Calculated properties

When Mo₂Si [Fddd] is calculated with r²SCAN, the mass density is 8.44 g cm⁻³, the atomisation energy per atom is 5.64 eV atom⁻¹ and the electronic DOS g(EF) is 0.522 per eV per atom.